With r2SCAN+rVV10, we obtain for BaPdGe3 (I4mm) a density of 7.14 g/cm³, an energy above competing phases of -52 meV/atom, a cohesive energy of 4.38 eV/atom and a states at Fermi level of 0.34 per eV per atom.
Calculations on BeZnAl6As8 (F-43m) with r2SCAN yield a density of 3.93 g/cm³, an energy above competing phases of 85 meV/atom, a cohesive energy of 3.55 eV/atom and a states at Fermi level of 0.31 per eV per atom.
With r2SCAN+rVV10, we obtain for lutetium oxybromide (P4/nmm) a density of 7.74 g/cm³, an energy above competing phases of 13 meV/atom and a cohesive energy of 6.15 eV/atom.
Calculations on Na2HgS2 (Ibam) with r2SCAN yield a density of 4.27 g/cm³, an energy above competing phases of 89 meV/atom and a cohesive energy of 2.55 eV/atom.
With r2SCAN, we obtain for DyCoAl4Si2 (P4/mmm) a density of 4.84 g/cm³, an energy above competing phases of 39 meV/atom and a states at Fermi level of 0.24 per eV per atom.
With r2SCAN+rVV10, we obtain for Hg3PCl3 (R-3m) a density of 6.80 g/cm³, an energy above competing phases of 33 meV/atom and a cohesive energy of 2.01 eV/atom.
Calculations on PaIr3B2 (P4/mmm) with r2SCAN yield a density of 15.17 g/cm³, an energy above competing phases of 406 meV/atom, a cohesive energy of 6.96 eV/atom and a states at Fermi level of 0.55 per eV per atom.
In the lab, AgBiTe2 (phase not stated) shows a density of 8.14 g/cm³ (X-ray density). With r2SCAN+rVV10, we obtain for AgBiTe2 (R-3m) a density of 8.18 g/cm³, an energy above competing phases of 13 meV/atom and a cohesive energy of 2.87 eV/atom.
Calculations on LaHSe (P6_3/mmc) with r2SCAN+rVV10 yield a density of 6.19 g/cm³ and a cohesive energy of 4.87 eV/atom.
Calculations on norbergite-type Al3BO6 with BEEF-vdW yield a density of 3.65 g/cm³.
In the lab, Li2MoO4 (R-3) shows a density of 3.03 g/cm³ (single crystal). Calculations on lithium molybdate (I-42d) with r2SCAN yield a density of 3.31 g/cm³ and a cohesive energy of 5.18 eV/atom.
Calculations on CeTc2 (Fd-3m) with PBE yield a density of 9.95 g/cm³, an energy above competing phases of 63 meV/atom, a cohesive energy of 6.10 eV/atom and a states at Fermi level of 2.53 per eV per atom.
With PBE, we obtain for AuTaS2 (P-6m2) a density of 9.76 g/cm³, an energy above competing phases of 12 meV/atom, a cohesive energy of 5.11 eV/atom and a states at Fermi level of 0.14 per eV per atom.
With rev-vdW-DF2, we obtain for YOBr (Pmmn) a density of 4.33 g/cm³.
With r2SCAN+rVV10, we obtain for CsKMg2Cl6 (P-6m2) a density of 2.74 g/cm³, an energy above competing phases of 22 meV/atom and a cohesive energy of 3.62 eV/atom.
Calculations on Ca(OH)I (Pnma) with r2SCAN+rVV10 yield a density of 3.93 g/cm³, an energy above competing phases of 14 meV/atom and a cohesive energy of 4.23 eV/atom.